First-principles data

With r2SCAN meta-GGA, we obtain for La2Sc3RuSn2 [P4/mmm] a density of 5.90 g/cm3, a signed distance to the hull of all other phases (positive above) of -35 meV per atom, a cohesive energy of 4.87 eV per atom and a Fermi-level density of states of 0.43 per eV per atom.